Computed values

two-atom system of uncharged Tc and Re in free space, lowest-energy electronic solution found by scalar-relativistic r²SCAN → E_HOMO at R = 1.4 Å -3.71 eV, E_HOMO at R = 1.5 Å -3.70 eV, E_HOMO at R = 1.6 Å -3.66 eV, E_HOMO at R = 1.8 Å -3.64 eV, E_HOMO at R = 2 Å -4.12 eV